DFT results

compound & case & method & remark & IR intensity per cell from the dynamic dipole normal to the surface [km/mol] \\
\hline
alpha-cristobalite SiO2 (101) surface carrying 4.9 × 10¹⁴ single silanols/cm² & band of the O-H stretch of OH bonded to Si (one mode per cell) at the reacting site after the step O-HfI3* + H2O → O-HfI2(OH)* + HI (earlier: HfI4 binds at O-H and loses I as HI), 1.6 nm² surface cell & rev-vdW-DF2 & not checked against measurements; the product may have lower forms & 2.7 \\